Calculations on ordered BaHf0.5Ti0.5O3 (P4mm, #99) (at a temperature of 300 K) with r2SCAN meta-GGA yield a frequency at 50% cumulative lattice thermal conductivity for 100 nm grains of 114 cm-1 and a frequency at 90% cumulative lattice thermal conductivity for 100 nm grains of 323 cm-1.
With r2SCAN meta-GGA, we obtain for Ca5Ir3O12 (P-62m, #189) (at a temperature of 300 K) a frequency at 50% cumulative lattice thermal conductivity for 100 nm grains of 118 cm-1 and a frequency at 90% cumulative lattice thermal conductivity for 100 nm grains of 233 cm-1.